Computed values

rutile SnO2 (P42/mnm), Rh on Sn's site, charge +1, spin 1, about D2h symmetry, nucleus: Sn with 6 O at 2.06 to 2.07 Å, 4.77 Å from the atom with the most spin, mean of 4 alike
functional: DD-PBE0 on HSE06 geometries
remark: the isotropic part lacks core polarization
¹¹⁹Sn isotropic hyperfine parameter: 2.27 MHz
¹¹⁹Sn dipolar hyperfine coupling T (A∥ = a_iso + 2T): -0.24 MHz